Computed values

Compound & System & Functional & Remark & Result \\
\hline
freestanding (001)-oriented tetragonal Hf₀.₅Zr₀.₅O₂ (P42/nmc) thin film with a thickness of 6 cation layers & planes indexed in a 3.6 × 3.6 × 5.2 Å lattice, alternating hafnium and zirconium planes, oxygen adatoms bound as peroxide at 2 per 26 Å² on each face & HSE06 on r2SCAN+rVV10 geometries & not checked against measurements; the k-mesh can miss a band edge & ionization energy averaged over both surfaces 8.85 eV; Eea averaged over the two sides 4.16 eV; computed E_gap (counting any surface states) 4.7 eV \\
a free-standing (010) film of 6 cation layers cut from polar orthorhombic (Pca21) HfO2 & polar axis c, 2×1 cell, bare & one-shot HSE06 on r2SCAN+rVV10 orbitals and geometries & not checked against measurements; the k-mesh can miss a band edge & higher of the two faces' vacuum levels minus the valence band edge energy 8.90 eV; ionization energy of the surface with the lower vacuum level 8.87 eV; electron affinity of the surface with the higher vacuum level 3.35 eV; electron affinity of the surface with the lower vacuum level 3.31 eV; computed E_gap (counting any surface states) 5.6 eV \\
free-standing (1̄01) slab of monoclinic (P21/c) ZrO₂ with 8 cation layers & ε∥ = -3% (biaxial), no surface passivation & one-shot HSE06 on r2SCAN+rVV10 orbitals and geometries & not checked against measurements; the k-mesh can miss a band edge & ionization energy averaged over both surfaces 7.33 eV; Eea averaged over the two sides 2.02 eV; computed E_gap (counting any surface states) 5.3 eV \\